First-principles data

Within r2SCAN meta-GGA, wurtzite GaN with Zn on 25% of the cation sites and W on 8.33% of the cation sites (stress-free, one quasi-random Ga32Zn12W4N48 cell, single domain) (remark: not checked against measurements; the gap is narrow, which makes responses unsure) is found to have a piezoelectric tensor element e33 of 0.65 C m⁻², a piezoelectric tensor element e31 of -0.24 C m⁻², a piezoelectric tensor element e15 of -0.19 C m⁻² and an effective e$_{31}$ of a clamped film of -0.44 C m⁻². A F interstitial defect in B3 aluminum arsenide (in the lowest-energy configuration along its migration path) was studied in DFT (PBEsol) (remark: not checked against measurements), where its algebraically smallest eigenvalue of P$_{ij}$, the elastic dipole tensor, in the -1 charge state with E$_F$ at the valence-band edge (positive if the crystal expands) equals 0.1 eV, its P$_2$ (principal elastic dipole components ordered P$_1$ ≤ P$_2$ ≤ P$_3$, positive = expansive), q = -1, E$_F$ = E$_{VBM}$ equals 2.0 eV and its maximum principal elastic dipole, charge -1, E$_F$ − E$_{VBM}$ = 0 (positive for expansion) equals 2.9 eV. Within HSE06 hybrid DFT, a regular Si-O bond near the interface of HfO2/SiO2 on Si(001) (1.7 Å into the amorphous SiO2 from interface 1, the upper (001) face of Si against SiO2, total charge 0, reaction: among the atoms of Si-O + H2O, a step that breaks Hf-O and O-H and forms O-H and Si-O) (remark: one path at one site in one model; a more direct path may be much lower; an end point may not be fully relaxed; not checked against measurements) is found to have a ΔE‡ (forward) of 3.00 eV and a reverse energy barrier of 0.59 eV. An In atom (bonded to 5 O; 3.90 Å from the defect) at an O vacancy holding two H (charge 0; as two H on metals; the missing O was bonded to 2 Ga and 2 Zn; nearest metals Ga at 1.8 Å, Zn at 2.1 Å, Ga at 2.7 Å, Zn at 2.7 Å and Zn at 3.6 Å) in reduced-density amorphous InGaZnO$_4$ (ρ = 5.24 g cm⁻³) was studied in r2SCAN meta-GGA (remark: not checked against measurements; a learned potential made the glass; includes a lasting rearrangement of the glass; with the core hole its sign may differ), where its initial-state In 1s binding energy relative to the average for indium in the defect-free film equals 0.00 eV and its initial-state In 1s core-level shift (CLS) from the same atom's binding energy in the pristine structure equals -0.17 eV.